| Crystal | Symmetry | Functional | Result |
|---|---|---|---|
| ZnInMoO4 | Imma, #74 | r2SCAN+U | maximum sphere-projected spin moment 1.76 μ_B; altermagnetic stabilisation energy, min E$_{other}$ − min E$_{AM}$ -1.6 meV per magnetic atom |
| IrY$_2$B$_{10}$ | Pbam | r2SCAN | DOS at E$_F$ 0.15 per eV per atom |
| η-AuSn4 | Ccce | r2SCAN | abs. cross section per particle volume (small sphere in water, 400–700 nm) 7.3 μm²/μm³; abs. cross section per particle volume (small sphere in water, 700–1350 nm) 2.3 μm²/μm³ |
| Ba2MnReO6 | Fm-3m | r2SCAN+U | oxygen 2p occupation number per atom 5.0; occupied O 2p band centre relative to E$_F$ -4.57 eV |
| In$_{12}$MgSr$_3$ | P4/mmm | r2SCAN | modulus of rigidity 17.4 GPa; elastic modulus 43.9 GPa; ν 0.26; crystal density 6.27 g/cm^3; bulk modulus B 28.1 GPa; universal anisotropy index A^U 1.7 |
| PtPd$_5$Y$_2$ | Pbam | r2SCAN | yttrium 4d occupation number per atom 2.0; occupied Y 4d band centre relative to E$_F$ -2.85 eV; palladium 4d occupation number per atom 9.3; occupied Pd 4d band centre relative to E$_F$ -2.55 eV; platinum 5d occupation number per atom 9.1; occupied Pt 5d band centre relative to E$_F$ -2.72 eV |
| Bi$_2$Ni$_2$Ba | C2/m | r2SCAN | bulk modulus B$_0$ 56 GPa |
| ZrTiSi2 | Pmc21 | r2SCAN | mean atomic volume 16.3 Å³/atom |